Computed values

* bare Ru(0001), reaction Ru(EtCp)2 → C14H17Ru* + H* (by C-H scission; Ru(EtCp)2 = bis(ethylcyclopentadienyl)ruthenium) at a full inhibitor layer of phenylphosphonic acid (bound by PhPO3H2 → PC6H6O3* + ½ H2; 1.9 per nm²), less one molecule per cell,, 1.57 nm² cell: r2SCAN+rVV10 TS bond length of the reacting C–H pair 1.45 Å, TS bond length of the reacting H–Ru pair 1.66 Å, TS bond length of the reacting C–Ru pair 2.18 Å
* bare (110) face of tungsten, reaction Hf(NMe2)4 → C8H23HfN4* + H* (by C-H scission; Hf(NMe2)4 = tetrakis(dimethylamido)hafnium) at a full inhibitor layer of pentanenitrile (bound by BuCN → C5H8N* + ½ H2; 2.7 per nm²), 1.48 nm² of surface per supercell: r2SCAN+rVV10 TS bond length of the reacting C–H pair 1.79 Å, TS bond length of the reacting H–W pair 2.00 Å, TS bond length of the reacting C–W pair 3.26 Å